Calculations on Tl₂TcBr₂F₄ in C2/m with HSE06 hybrid DFT yield a calculated least direct gap of 3.10 eV.

Calculations on Ba₃Ce₂(CO₃)₅F₂ in C2/m with r2SCAN+U yield a shear modulus of 34.1 GPa, a Young's modulus of 88.8 GPa, a Poisson ratio of 0.30, a density of 4.77 g/cm³, a hydrostatic bulk modulus of 72.7 GPa and a universal anisotropy index of 0.75. Measurements on it find a density of 4.81 g/cm³ (cebaite-(Ce), monoclinic, calculated from X-ray cell).

With r2SCAN meta-GGA, we obtain for Ca2PtH4 in Pmmn a cohesive energy with spin-orbit coupling of 3.36 eV/atom.

With r2SCAN meta-GGA, we obtain for ScHfSb in I4/mmm a states at Fermi level with spin-orbit coupling of 0.92 per eV per atom.

Calculations on Pd₉PtZn₂ in P4/mmm with r2SCAN meta-GGA yield a mean Bader basin volume (Pd) of 15.2 Å³, a mean Bader basin volume (Pt) of 16.9 Å³ and a mean Bader basin volume (Zn) of 11.1 Å³.

With r2SCAN meta-GGA, we obtain for Mn₃Ge in I4mm a volume of 13.8 Å³/atom.

With r2SCAN meta-GGA, we obtain for Y₄Au₅In in P4/mmm a plasma frequency of 4.55 eV, a rms Fermi velocity of 5.74 ×10⁵ m/s, a resistivity times mean free path of 14.7 ×10⁻¹⁶ Ω m², a lowest plasma frequency of 3.81 eV, a highest plasma frequency of 4.88 eV and a resistivity times mean free path along best axis of 12.7 ×10⁻¹⁶ Ω m².

Calculations on C14H16Cl2PtS2 in P-1 with r2SCAN+rVV10 shifted to the HSE06 gap yield a refractive index at long wavelengths of 1.85, an electronic permittivity of 3.43, a refractive index at 589 nm of 1.90, a birefringence at long wavelengths of 0.206, a birefringence at 589 nm of 0.229 and a Abbe number of 25.

Calculations on BaSn₂Ge₂ in I4/mmm with r2SCAN meta-GGA yield a states at the Fermi level of 0.35 per eV per atom.

With r2SCAN meta-GGA, we obtain for TaNiP in Pnma a field gradient Vzz (Ta) of 6.83 ×10²¹ V/m², a field gradient's asymmetry (Ta) of 0.42, a quadrupole coupling size (Ta) of 524 MHz, a highest NQR line (Ta) of 110 MHz, a field gradient Vzz (Ni) of 1.66 ×10²¹ V/m² and a field gradient's asymmetry (Ni) of 0.45.

Calculations on HgPdP₂O₇ in C2/c with r2SCAN meta-GGA yield a bulk modulus of 43 GPa.

Calculations on MgTi₂O₄ in P1 with r2SCAN+U yield an elastic constant (C24) of -3.8 GPa, an elastic constant (C25) of -0.2 GPa, an elastic constant (C26) of 0.7 GPa, an elastic constant (C34) of -4.9 GPa, an elastic constant (C35) of 0.7 GPa and an elastic constant (C36) of 0.0 GPa.

With r2SCAN meta-GGA, we obtain for LaYPdZn in Amm2 an interband ε2 (0.5 eV) of 85, an interband ε2 (0.75 eV) of 52, an interband ε2 (1 eV) of 36, an interband ε2 (1.25 eV) of 26, an interband ε2 (1.5 eV) of 20 and an interband ε2 (2 eV) of 10.

With r2SCAN meta-GGA, we obtain for HfGe in Fm3̄m an electrons per atom (filled shells, Hf 5d) of 3.0, a band centre from the Fermi level (filled shells, Hf 5d) of -2.77 eV, an electrons per atom (filled shells, Ge 4s) of 1.3, a band centre from the Fermi level (filled shells, Ge 4s) of -8.95 eV, an electrons per atom (filled shells, Ge 4p) of 3.1 and a band centre from the Fermi level (filled shells, Ge 4p) of -2.75 eV.

With r2SCAN+U shifted to the HSE06 gap, we obtain for Ca2NbMoO6 in P21/c a refractive index at 589 nm (at 61° from a) of 2.57, a refractive index at 589 nm (at 26° from c) of 2.59 and a refractive index at 589 nm (along b) of 2.62.

With r2SCAN meta-GGA, we obtain for CrPd8Au2 in C2/m a site moments (Cr) of 3.21 μB.